Computed values

compound; system; theory; remark; nuclear quadrupole interaction constant C_Q(¹¹⁵In) [MHz]; η (EFG)
amorphous-phase InGaZnO4; "In atom (bonded to 4 O and 1 H; to 5 O without the defect; 1.84 Å from the defect) at an O vacancy holding two H (charge 0; as two H on metals; the missing O was bonded to 2 In, 1 Ga and 1 Zn; nearest metals In at 2.1 Å, Zn at 2.2 Å, Ga at 2.3 Å, In at 2.6 Å and Zn at 3.0 Å)"; r²SCAN; "such values missed their lab check, which had only other elements; a learned potential made the glass"; -255; 0.50